DFT results

Crystal; Space group; System; Functional; Remark; Result; measured
orthorhombic magnesium silicon nitride; -; antimony incorporated on the magnesium sublattice, 25% Sb; HSE; -; "length of lattice vector a 5.314 Å; lattice constant b 6.676 Å; length of lattice vector c 5.120 Å; volume change per atom 7.372 %"; -
uranium dialuminide; Fd-3m; scandium incorporated on the uranium sublattice, 1 in 8; GGA-PBEsol; -; "length of lattice vector a 7.608 Å; doped-site bond distance d_avg, averaged over the 16 nearest neighbours 3.198 Å; volume change per atom -0.247 %"; -
KLaTi2O6; C2/m; nitrogen incorporated on the oxygen sublattice (4-fold site), 1 in 18; r²SCAN; -; "length of lattice vector a 11.16 Å; lattice constant b 5.474 Å; length of lattice vector c 5.855 Å; doped-site bond distance d_avg, averaged over the 2 nearest neighbours 2.050 Å; volume change per atom -1.636 %"; -
beta-mercuric sulfide; F-43m; nickel incorporated on the mercury sublattice, 1 in 16; r²SCAN; -; "length of lattice vector a 5.876 Å; doped-site bond distance d_avg, averaged over the 4 nearest neighbours 2.254 Å; volume change per atom -2.622 %"; -
ScIn4AlN6; P3m1; Zn substituting for In (site 3 of 4), 1 in 16; r²SCAN; -; "length of lattice vector a 3.446 Å; length of lattice vector c 16.76 Å; doped-site bond distance d_avg, averaged over the 4 nearest neighbours 2.040 Å; volume change per atom -1.094 %"; -
ordered Ga0.25Al0.75Sb; P3m1; germanium incorporated on the gallium sublattice, 1 in 4; r²SCAN; -; "length of lattice vector a 4.365 Å; length of lattice vector c 14.33 Å; doped-site bond distance d_avg, averaged over the 4 nearest neighbours 2.723 Å; volume change per atom 0.517 %"; -
Ba2MgP2; Cmc21; -; r²SCAN; -; "length of lattice vector a 4.483 Å; lattice constant b 16.98 Å; length of lattice vector c 8.052 Å"; -
Ba2Nb2O7; C2/m; calcium incorporated on the barium sublattice, 1 in 6; r²SCAN; -; "length of lattice vector a 7.382 Å; lattice constant b 10.61 Å; length of lattice vector c 5.568 Å; doped-site bond distance d_avg, averaged over the 6 nearest neighbours 2.370 Å; volume change per atom -5.074 %"; -
La2Rh3CuGa4; P-4m2; In substituting for Ga (site 2 of 3), 1 in 16; r²SCAN; -; "length of lattice vector a 4.316 Å; length of lattice vector c 10.17 Å; doped-site bond distance d_avg, averaged over the 4 nearest neighbours 2.671 Å; volume change per atom 0.914 %"; -
CuPS3; P42/mnm; Si substituting for P, 1 in 8; r²SCAN; -; "length of lattice vector a 5.292 Å; length of lattice vector c 15.01 Å; doped-site bond distance d_avg, averaged over the 4 nearest neighbours 2.138 Å; volume change per atom -0.322 %"; -
Al4N2PAs; R3m; gallium incorporated on the aluminum sublattice (site 4 of 4), 1 in 16; r²SCAN; -; "length of lattice vector a 3.496 Å; length of lattice vector c 35.23 Å; doped-site bond distance d_avg, averaged over the 3 nearest neighbours 2.171 Å; volume change per atom 0.602 %"; -
Hf3CuZn8; Cm; -; r²SCAN; -; "length of lattice vector a 8.833 Å; lattice constant b 5.100 Å; length of lattice vector c 8.749 Å"; -
Ag2GeS3; Cc; -; r²SCAN; -; "length of lattice vector a 6.739 Å; lattice constant b 12.37 Å; length of lattice vector c 6.637 Å; mass per unit volume 4.788 g/cm^3; mean nearest-neighbor separation 2.309 Å; lattice parameter β (conventional cell) 105.4 °"; Ag2GeS3 (orthorhombic, Cmc21): density = 4.828 g/cm³ (calculated from lattice parameters, X-ray)
Ba2Ca2As2O; I4/mmm; Te substituting for As, 1 in 10; r²SCAN; -; "length of lattice vector a 4.726 Å; length of lattice vector c 16.99 Å; doped-site bond distance d_avg, averaged over the 9 nearest neighbours 3.432 Å; volume change per atom 0.555 %"; -
IrCo; R3m; iron incorporated on the cobalt sublattice (site 4 of 4), 25% Fe; GGA-PBEsol; not the ground state; "length of lattice vector a 2.638 Å; length of lattice vector c 49.90 Å; doped-site bond distance d_avg, averaged over the 12 nearest neighbours 2.606 Å; volume change per atom 0.422 %"; -
chalcopyrite ZnGeSb2; -; tellurium incorporated on the antimony sublattice, 1 in 16; r²SCAN; -; "length of lattice vector a 6.151 Å; length of lattice vector c 12.18 Å; doped-site bond distance d_avg, averaged over the 4 nearest neighbours 2.737 Å; volume change per atom 1.153 %"; -
GeBi2Sb2Te7; P-3m1; arsenic incorporated on the tellurium sublattice (next to 3 Sb), 1 in 21; rev-vdW-DF2; -; "length of lattice vector a 4.316 Å; length of lattice vector c 23.68 Å; doped-site bond distance d_avg, averaged over the 3 nearest neighbours 2.790 Å; volume change per atom -1.507 %"; -
L12 AuCu3; -; magnesium incorporated on the copper sublattice, 8.33% Mg; r²SCAN; -; "length of lattice vector a 3.765 Å; doped-site bond distance d_avg, averaged over the 12 nearest neighbours 2.695 Å; volume change per atom 2.566 %"; -
Cd4Hg2Se5Te; Cm; -; r²SCAN; -; "length of lattice vector a 16.25 Å; lattice constant b 4.403 Å; length of lattice vector c 10.46 Å"; -
Cu2Ti3CrS8; R-3m; antimony incorporated on the sulfur sublattice (next to 1 Cu and 3 Ti), 1 in 16; r²SCAN; not the ground state; "length of lattice vector a 7.034 Å; length of lattice vector c 17.68 Å; doped-site bond distance d_avg, averaged over the 4 nearest neighbours 2.647 Å; volume change per atom 2.334 %"; -
Pb2CdS2Se; I4/mmm; Ga substituting for Pb, 1 in 10; GGA-PBEsol; -; "length of lattice vector a 4.094 Å; length of lattice vector c 17.47 Å; doped-site bond distance d_avg, averaged over the 6 nearest neighbours 2.755 Å; volume change per atom -0.825 %"; -
Ba3Ga2Si2; Immm; -; r²SCAN; -; "length of lattice vector a 4.266 Å; lattice constant b 5.078 Å; length of lattice vector c 19.77 Å"; -
PdCu2Al; F-43m; -; r²SCAN; -; "length of lattice vector a 5.920 Å; mass per unit volume 8.338 g/cm^3; mean nearest-neighbor separation 2.564 Å; minimum distance between any two atoms 2.564 Å"; -
Ga8N3P3Sb2; P1; carbon incorporated on the nitrogen sublattice (site 3 of 3), 1 in 6; r²SCAN; -; "length of lattice vector a 3.612 Å; lattice constant b 6.979 Å; length of lattice vector c 12.77 Å; doped-site bond distance d_avg, averaged over the 4 nearest neighbours 1.984 Å; volume change per atom -0.600 %"; -